Relaxed structures from a DFT study of interstitial Zn at the Sb core of the 30° Shockley partial in GaSb (F-43m)

They can include metastable forms and reference structures, such as a clean host or a free molecule. Learned potentials proposed many of the starting structures, and made any amorphous part.

The defect in the dipole's cell (Ga288Sb288Zn, charge +2), relaxed in r2SCAN:
577
Lattice="23.1983 -21.2788 1.0439 21.9976 21.2788 -0.9209 0 0 17.3492" pbc="T T T"
Sb 13.514 10.178 -0.39
Ga 16.039 11.051 -0.252
Ga 31.078 11.081 -0.31
Sb 18.599 6.637 -0.2
Sb 26.131 6.629 -0.167
Ga 21.111 7.511 -0.166
Ga 28.627 7.511 -0.222
Sb 21.084 10.17 -0.182
Sb 28.593 10.166 -0.229
Ga 23.591 11.05 -0.177
Sb 16.067 13.716 -0.221
Ga 18.588 14.593 -0.151
Ga 26.101 14.596 -0.169
Sb 23.71 3.089 -0.08
Ga 18.666 3.981 -0.125
Ga 26.205 3.975 -0.106
Sb 23.598 13.71 -0.139
Sb 18.656 17.254 -0.058
Sb 26.138 17.256 -0.089
Ga 23.838 0.435 0.049
Ga 21.176 18.153 -0.036
Sb 13.888 -0.457 0.14
Ga 16.379 0.452 0.094
Ga 14.01 -3.123 0.296
Ga 29.069 -3.097 0.266
Sb 31.694 -7.503 0.433
Sb 34.227 -3.881 0.434
Ga 11.575 -6.724 0.541
Ga 34.211 -6.567 0.535
Sb 11.549 -4.074 0.52
Sb 9.068 -7.559 0.644
Ga 6.639 -3.129 0.767
Ga 36.77 -3.042 0.928
Sb 6.784 -0.458 0.927
Zn 10.699 -0.802 1.014
Ga 4.316 0.466 1.044
Sb 44.586 -0.458 1.18
Ga 42.112 0.447 1.251
Sb 4.574 3.12 1.302
Sb 36.933 -0.398 1.417
Ga 7.117 4.003 1.363
Sb 7.18 6.661 1.472
Ga 37.318 4.052 1.624
Sb 37.358 6.69 1.663
Ga 9.717 7.503 1.685
Sb 12.33 3.057 1.833
Sb 34.833 3.215 1.83
Ga 32.362 7.566 1.8
Sb 32.341 10.206 1.826
Ga 12.255 11.096 1.751
Sb 14.802 6.629 1.864
Sb 29.888 6.636 1.936
Sb 17.306 10.174 1.93
Ga 27.341 11.042 1.95
Ga 14.857 3.966 1.953
Ga 29.951 3.98 2.006
Sb 22.373 6.629 2.011
Ga 17.322 7.512 1.954
Ga 24.875 7.507 2.002
Sb 24.842 10.163 1.989
Ga 19.821 11.051 1.983
Sb 19.838 13.713 2.022
Sb 27.333 13.697 1.987
Ga 22.348 14.598 2.037
Sb 32.522 -0.44 2.131
Sb 19.943 3.094 2.064
Sb 27.465 3.089 2.066
Ga 22.445 3.973 2.076
Sb 22.404 17.258 2.128
Ga 24.911 18.159 2.104
Sb 25.135 -0.452 2.209
Ga 20.107 0.443 2.227
Ga 27.628 0.435 2.168
Ga 22.764 -17.265 2.345
Sb 17.623 -0.452 2.272
Sb 20.262 -18.166 2.384
Sb 22.836 -14.609 2.433
Ga 25.346 -13.721 2.441
Ga 22.835 -6.641 2.441
Sb 22.774 -3.985 2.369
Ga 17.752 -3.107 2.389
Ga 25.277 -3.106 2.374
Ga 12.673 0.471 2.378
Ga 17.851 -13.709 2.497
Sb 17.858 -11.059 2.523
Sb 25.372 -11.063 2.474
Ga 20.356 -10.177 2.476
Ga 27.887 -10.185 2.519
Sb 20.333 -7.522 2.457
Sb 27.88 -7.525 2.493
Ga 15.318 -6.659 2.53
Sb 15.264 -4.002 2.467
Sb 30.355 -3.981 2.477
Ga 32.863 -3.057 2.531
Ga 12.851 -10.22 2.649
Ga 30.396 -6.64 2.575
Sb 32.942 -11.096 2.682
Sb 12.838 -7.577 2.682
Sb 35.476 -7.503 2.738
Ga 34.809 0.704 2.668
Ga 7.829 -6.704 2.841
Ga 10.311 -3.21 2.768
Sb 7.825 -4.057 2.914
Ga 38.007 -6.657 2.979
Sb 38.063 -3.994 3.072
Ga 8.027 0.474 3.115
Ga 40.608 -3.129 3.16
Sb 3.065 -0.449 3.198
Ga 0.586 0.457 3.268
Sb 40.884 -0.475 3.404
Ga 38.415 0.39 3.517
Sb 8.387 3.097 3.539
Sb 10.398 -0.615 3.563
Sb 38.539 3.08 3.738
Ga 36.114 7.559 3.847
Ga 10.963 3.892 3.925
Sb 10.984 6.58 3.892
Sb 13.513 10.179 3.948
Ga 33.629 4.17 3.988
Sb 33.592 6.777 3.982
Ga 13.507 7.499 4.005
Ga 31.091 11.047 4.024
Sb 18.598 6.633 4.138
Ga 28.634 7.513 4.111
Sb 28.596 10.164 4.107
Ga 16.034 11.058 4.087
Sb 16.056 13.726 4.12
Sb 16.16 3.083 4.161
Sb 31.211 3.09 4.159
Ga 18.668 3.977 4.213
Ga 26.206 3.969 4.23
Sb 26.139 6.625 4.168
Ga 21.108 7.51 4.172
Sb 21.083 10.168 4.154
Ga 23.589 11.049 4.16
Sb 23.596 13.709 4.197
Ga 18.579 14.596 4.192
Ga 26.098 14.595 4.17
Ga 31.282 0.408 4.31
Sb 23.714 3.088 4.255
Sb 18.638 17.257 4.293
Sb 26.138 17.255 4.251
Ga 21.155 18.154 4.308
Sb 28.811 -0.455 4.39
Sb 21.396 -0.448 4.39
Ga 16.39 0.442 4.442
Ga 23.883 0.435 4.37
Sb 23.997 -18.159 4.509
Ga 26.518 -17.258 4.519
Ga 21.513 -3.102 4.526
Ga 19.019 -17.273 4.569
Sb 19.087 -14.615 4.649
Sb 26.596 -14.601 4.612
Ga 21.586 -13.724 4.608
Sb 21.604 -11.065 4.642
Ga 24.11 -10.182 4.639
Sb 24.094 -7.525 4.619
Ga 19.081 -6.646 4.627
Ga 26.604 -6.649 4.647
Sb 19.02 -3.992 4.556
Sb 26.547 -3.993 4.566
Ga 14.024 -3.145 4.649
Ga 29.055 -3.101 4.609
Sb 13.917 -0.482 4.554
Ga 29.12 -13.721 4.678
Sb 29.157 -11.057 4.703
Ga 16.607 -10.183 4.701
Sb 16.586 -7.532 4.686
Sb 14.12 -11.085 4.791
Ga 31.683 -10.178 4.824
Sb 31.698 -7.502 4.769
Sb 34.245 -3.882 4.768
Ga 11.585 -6.745 4.88
Ga 34.218 -6.568 4.868
Sb 11.574 -4.106 4.892
Sb 9.08 -7.586 4.983
Ga 6.635 -3.117 5.117
Ga 36.812 -3.084 5.245
Ga 34.893 0.698 5.181
Sb 6.766 -0.445 5.268
Ga 4.304 0.473 5.384
Sb 44.516 -0.454 5.544
Ga 42.033 0.448 5.634
Sb 4.57 3.125 5.641
Sb 37.176 -0.467 5.7
Ga 7.116 4 5.705
Sb 7.18 6.659 5.811
Ga 37.344 4.056 5.916
Sb 37.368 6.691 5.994
Ga 9.716 7.505 6.022
Sb 34.873 3.195 6.08
Ga 12.252 11.098 6.089
Sb 12.315 3.019 6.168
Sb 14.795 6.614 6.2
Ga 32.356 7.569 6.187
Sb 32.342 10.204 6.188
Ga 14.842 3.945 6.287
Ga 29.942 3.982 6.307
Sb 22.376 6.629 6.346
Sb 29.881 6.636 6.276
Ga 17.315 7.503 6.29
Ga 24.877 7.504 6.335
Sb 17.303 10.166 6.264
Sb 24.839 10.159 6.324
Ga 19.819 11.043 6.319
Ga 27.338 11.033 6.286
Sb 27.325 13.684 6.324
Sb 32.744 -0.382 6.415
Sb 19.953 3.094 6.4
Sb 27.458 3.087 6.406
Ga 22.452 3.974 6.413
Sb 19.837 13.704 6.355
Ga 22.345 14.592 6.372
Ga 24.899 18.156 6.435
Ga 20.16 0.446 6.55
Ga 27.581 0.433 6.549
Sb 22.397 17.252 6.459
Sb 17.691 -0.458 6.583
Sb 25.103 -0.456 6.573
Sb 20.245 -18.165 6.728
Ga 22.752 -17.262 6.688
Sb 22.771 -3.988 6.71
Ga 17.774 -3.113 6.723
Ga 25.273 -3.109 6.715
Ga 12.587 0.41 6.718
Sb 22.829 -14.605 6.774
Ga 17.858 -13.707 6.829
Ga 25.339 -13.714 6.781
Sb 25.372 -11.056 6.812
Ga 20.357 -10.177 6.815
Sb 20.334 -7.523 6.799
Sb 27.888 -7.513 6.831
Ga 22.834 -6.643 6.782
Sb 15.295 -4.022 6.803
Sb 30.377 -3.957 6.809
Sb 17.86 -11.058 6.861
Ga 27.889 -10.175 6.86
Ga 15.335 -6.677 6.866
Ga 30.408 -6.623 6.909
Ga 32.892 -3.018 6.853
Sb 32.94 -11.095 7.02
Ga 12.864 -10.263 6.98
Sb 12.867 -7.633 6.993
Sb 35.469 -7.501 7.08
Ga 10.319 -3.28 7.11
Ga 7.819 -6.721 7.166
Sb 7.818 -4.079 7.249
Ga 37.998 -6.653 7.33
Sb 38.041 -3.988 7.439
Ga 40.581 -3.116 7.511
Sb 3.044 -0.452 7.517
Ga 7.928 0.477 7.491
Ga 0.584 0.464 7.586
Sb 10.294 -0.678 7.695
Sb 40.761 -0.451 7.795
Sb 8.387 3.089 7.881
Ga 38.272 0.482 7.951
Sb 38.506 3.142 8.092
Sb 10.982 6.579 8.226
Ga 36.119 7.538 8.19
Ga 10.973 3.892 8.255
Ga 33.644 4.003 8.303
Sb 33.627 6.658 8.309
Ga 13.506 7.499 8.337
Sb 13.513 10.178 8.283
Sb 28.592 10.156 8.444
Ga 16.037 11.05 8.422
Ga 31.077 11.064 8.361
Sb 16.171 3.086 8.49
Sb 31.177 3.116 8.487
Ga 18.674 3.983 8.545
Sb 18.603 6.638 8.473
Sb 26.13 6.626 8.507
Ga 21.113 7.512 8.507
Ga 28.626 7.503 8.452
Sb 21.082 10.169 8.492
Ga 23.589 11.047 8.497
Sb 16.064 13.715 8.453
Sb 23.59 13.706 8.534
Ga 18.584 14.592 8.524
Ga 26.09 14.59 8.503
Ga 31.405 0.473 8.559
Sb 23.713 3.087 8.595
Ga 26.206 3.972 8.569
Sb 26.118 17.247 8.583
Sb 18.647 17.252 8.617
Ga 21.163 18.153 8.642
Sb 28.911 -0.447 8.692
Ga 16.468 0.45 8.731
Ga 23.854 0.434 8.729
Sb 23.997 -18.155 8.845
Sb 14.024 -0.487 8.793
Sb 21.373 -0.45 8.75
Ga 19.012 -17.267 8.915
Ga 26.516 -17.25 8.855
Sb 26.595 -14.596 8.949
Sb 19.02 -3.995 8.902
Sb 26.555 -3.983 8.903
Ga 21.512 -3.105 8.869
Ga 29.068 -3.097 8.941
Sb 19.079 -14.608 8.992
Ga 21.58 -13.721 8.95
Ga 29.121 -13.723 9.016
Sb 21.605 -11.062 8.982
Sb 29.156 -11.058 9.041
Ga 16.603 -10.197 9.043
Ga 24.111 -10.178 8.979
Sb 16.584 -7.544 9.032
Sb 24.098 -7.52 8.958
Ga 19.076 -6.65 8.97
Ga 26.61 -6.642 8.984
Ga 14.04 -3.15 8.97
Sb 14.114 -11.1 9.143
Sb 31.692 -7.5 9.108
Sb 34.227 -3.879 9.109
Ga 31.68 -10.177 9.16
Ga 11.613 -6.836 9.178
Ga 34.21 -6.565 9.209
Sb 11.63 -4.222 9.166
Sb 9.078 -7.581 9.311
Ga 6.609 -3.127 9.437
Ga 36.771 -3.04 9.604
Sb 6.648 -0.45 9.606
Ga 4.21 0.487 9.724
Sb 44.555 -0.458 9.866
Ga 42.089 0.449 9.933
Sb 4.562 3.127 9.978
Ga 7.121 3.99 10.044
Sb 36.938 -0.396 10.093
Sb 7.178 6.652 10.151
Ga 37.318 4.052 10.307
Sb 37.358 6.69 10.353
Ga 9.715 7.504 10.357
Ga 12.254 11.096 10.424
Sb 12.36 3.047 10.486
Sb 34.833 3.215 10.507
Sb 14.81 6.636 10.531
Ga 32.362 7.561 10.475
Sb 32.343 10.199 10.5
Ga 14.868 3.976 10.615
Sb 29.887 6.633 10.612
Ga 17.327 7.517 10.626
Sb 17.308 10.177 10.604
Ga 27.339 11.037 10.62
Sb 10.361 -0.681 10.651
Sb 19.946 3.094 10.738
Sb 27.464 3.088 10.742
Ga 29.95 3.977 10.683
Sb 22.373 6.628 10.685
Ga 24.875 7.505 10.676
Sb 24.84 10.161 10.662
Ga 19.822 11.052 10.657
Sb 19.836 13.713 10.696
Sb 27.33 13.69 10.653
Ga 22.344 14.595 10.712
Sb 32.523 -0.439 10.807
Ga 27.627 0.434 10.849
Ga 22.447 3.973 10.75
Sb 22.394 17.255 10.802
Ga 24.898 18.154 10.773
Sb 17.646 -0.453 10.943
Sb 25.134 -0.452 10.896
Ga 12.731 0.437 10.89
Ga 20.122 0.445 10.907
Ga 22.754 -17.26 11.023
Sb 20.253 -18.165 11.062
Sb 22.831 -14.605 11.111
Ga 25.34 -13.716 11.12
Sb 20.334 -7.522 11.141
Ga 22.836 -6.641 11.121
Sb 15.287 -4.017 11.14
Sb 22.775 -3.985 11.051
Ga 17.766 -3.108 11.064
Ga 25.278 -3.106 11.053
Ga 17.85 -13.71 11.177
Sb 17.857 -11.059 11.206
Sb 25.369 -11.059 11.151
Ga 20.355 -10.177 11.156
Ga 27.884 -10.181 11.197
Sb 27.879 -7.522 11.17
Ga 15.325 -6.672 11.205
Sb 30.354 -3.979 11.153
Ga 32.863 -3.056 11.206
Ga 12.859 -10.247 11.331
Ga 30.395 -6.639 11.251
Ga 10.334 -3.269 11.263
Ga 34.811 0.704 11.345
Sb 32.94 -11.096 11.355
Sb 12.853 -7.612 11.352
Sb 35.475 -7.503 11.412
Ga 7.825 -6.712 11.497
Sb 7.837 -4.069 11.554
Ga 38.006 -6.657 11.654
Sb 38.061 -3.994 11.748
Ga 8.108 0.449 11.665
Ga 40.607 -3.13 11.839
Sb 3.018 -0.455 11.879
Ga 0.552 0.461 11.955
Sb 40.881 -0.476 12.091
Ga 38.413 0.388 12.201
Sb 8.433 3.067 12.197
Sb 38.539 3.078 12.419
Ga 36.11 7.571 12.537
Ga 10.999 3.898 12.573
Sb 10.993 6.584 12.556
Sb 13.516 10.183 12.621
Ga 33.63 4.172 12.666
Sb 33.591 6.78 12.66
Ga 13.515 7.505 12.672
Ga 31.092 11.052 12.694
Sb 16.158 3.093 12.827
Sb 31.212 3.091 12.836
Sb 18.599 6.635 12.811
Sb 26.138 6.626 12.843
Ga 21.109 7.511 12.845
Ga 28.634 7.516 12.785
Sb 21.084 10.169 12.828
Sb 28.596 10.167 12.779
Ga 23.591 11.05 12.833
Ga 16.038 11.061 12.761
Sb 16.058 13.728 12.795
Ga 26.102 14.594 12.836
Sb 23.711 3.089 12.931
Ga 18.669 3.979 12.885
Ga 26.204 3.969 12.905
Sb 23.599 13.709 12.869
Ga 18.581 14.596 12.869
Sb 26.146 17.255 12.911
Ga 31.283 0.409 12.987
Sb 18.641 17.257 12.97
Ga 21.159 18.154 12.987
Sb 13.871 -0.481 13.121
Sb 28.813 -0.455 13.069
Sb 21.379 -0.446 13.084
Ga 16.346 0.448 13.071
Ga 23.871 0.436 13.055
Sb 23.992 -18.157 13.184
Ga 19.017 -17.273 13.248
Ga 26.514 -17.254 13.195
Sb 19.015 -3.986 13.242
Sb 26.548 -3.992 13.244
Ga 21.509 -3.101 13.208
Sb 19.086 -14.615 13.328
Sb 26.594 -14.599 13.289
Ga 21.584 -13.723 13.288
Sb 21.604 -11.065 13.321
Ga 24.109 -10.181 13.318
Sb 24.094 -7.524 13.298
Ga 19.075 -6.642 13.308
Ga 26.604 -6.647 13.324
Ga 14.019 -3.134 13.295
Ga 29.056 -3.1 13.286
Ga 29.119 -13.721 13.352
Sb 29.157 -11.057 13.377
Ga 16.604 -10.179 13.383
Sb 16.579 -7.528 13.373
Sb 31.698 -7.503 13.444
Sb 34.245 -3.884 13.443
Sb 14.113 -11.07 13.491
Ga 31.683 -10.18 13.498
Ga 11.568 -6.701 13.497
Ga 34.218 -6.57 13.543
Sb 11.551 -4.052 13.464
Sb 9.076 -7.58 13.644
Ga 6.65 -3.132 13.76
Ga 36.811 -3.086 13.922
Sb 6.843 -0.461 13.853
Ga 34.893 0.698 13.858
Ga 4.363 0.464 13.994
Sb 44.518 -0.457 14.239
Ga 42.035 0.446 14.322
Sb 4.585 3.116 14.301
Sb 37.173 -0.47 14.38
Ga 7.134 3.982 14.357
Sb 7.188 6.647 14.474
Ga 37.342 4.057 14.595
Sb 37.367 6.693 14.675
Ga 9.722 7.498 14.691
Sb 12.34 3.064 14.828
Sb 34.873 3.196 14.756
Ga 12.254 11.096 14.763
Sb 14.806 6.635 14.873
Ga 32.356 7.581 14.862
Sb 17.309 10.176 14.939
Sb 32.338 10.219 14.864
Ga 14.86 3.974 14.957
Ga 29.942 3.987 14.982
Sb 22.373 6.627 15.021
Sb 29.882 6.644 14.951
Ga 17.325 7.515 14.964
Ga 24.875 7.503 15.01
Sb 24.839 10.159 14.999
Ga 19.825 11.05 14.994
Ga 27.338 11.034 14.96
Sb 19.846 13.71 15.03
Sb 27.324 13.686 14.995
Ga 22.356 14.597 15.046
Sb 32.745 -0.383 15.091
Sb 19.942 3.094 15.076
Sb 27.459 3.091 15.082
Ga 22.445 3.971 15.089
Sb 22.417 17.257 15.133
Ga 24.925 18.161 15.104
Ga 20.096 0.443 15.229
Ga 27.58 0.436 15.225
Sb 25.102 -0.455 15.251
Sb 17.602 -0.446 15.262
Ga 12.647 0.458 15.264
Sb 20.248 -18.167 15.405
Ga 22.754 -17.264 15.365
Sb 22.769 -3.986 15.388
Ga 17.747 -3.1 15.398
Ga 25.272 -3.107 15.392
Sb 22.831 -14.608 15.45
Ga 17.857 -13.705 15.507
Ga 25.341 -13.716 15.459
Sb 17.859 -11.055 15.54
Sb 25.374 -11.058 15.489
Ga 20.356 -10.175 15.492
Ga 27.89 -10.175 15.534
Sb 20.331 -7.521 15.477
Sb 27.89 -7.514 15.505
Ga 15.312 -6.655 15.542
Ga 22.832 -6.641 15.459
Sb 15.262 -3.999 15.474
Sb 30.379 -3.959 15.484
Ga 32.893 -3.019 15.529
Ga 30.41 -6.624 15.584
Sb 32.943 -11.1 15.693
Ga 12.841 -10.19 15.662
Sb 12.818 -7.538 15.672
Ga 10.304 -3.285 15.678
Sb 35.471 -7.503 15.755
Ga 7.818 -6.722 15.833
Sb 7.814 -4.082 15.908
Sb 10.322 -0.654 15.87
Ga 37.999 -6.655 16.006
Sb 38.043 -3.99 16.115
Ga 7.96 0.492 16.093
Ga 40.583 -3.118 16.187
Sb 3.128 -0.449 16.173
Ga 0.646 0.455 16.255
Sb 40.761 -0.454 16.477
Sb 8.394 3.096 16.549
Ga 38.273 0.479 16.629
Sb 38.509 3.138 16.765
Ga 10.976 3.889 16.922
Sb 10.985 6.578 16.902
Ga 36.112 7.559 16.859
Ga 33.643 4.008 16.977
Sb 33.626 6.665 16.983
Ga 13.509 7.499 17.014
Ga 31.407 0.476 17.232
Sb 16.156 3.093 17.17
Sb 31.177 3.119 17.161
Sb 21.35 -0.449 17.415
Sb 28.914 -0.446 17.364
Sb 24.011 -18.16 17.515
Ga 26.531 -17.263 17.524
Ga 21.499 -3.103 17.542
Ga 19.014 -17.268 17.59
Sb 26.603 -14.605 17.62
Ga 21.583 -13.723 17.625
Sb 24.101 -7.521 17.631
Ga 19.066 -6.643 17.641
Sb 19.003 -3.987 17.572
Sb 26.558 -3.984 17.577
Sb 19.082 -14.611 17.665
Ga 29.127 -13.728 17.68
Sb 21.607 -11.064 17.656
Sb 29.159 -11.063 17.711
Ga 16.597 -10.185 17.716
Ga 24.113 -10.179 17.653
Sb 16.57 -7.531 17.703
Ga 26.612 -6.642 17.657
Sb 14.101 -11.071 17.808
Ga 31.683 -10.181 17.834
